Calculated properties

HfNb₄SnC₄ in R3m, No. 160 by PBEsol → mean atomic volume 13.0 Å3/atom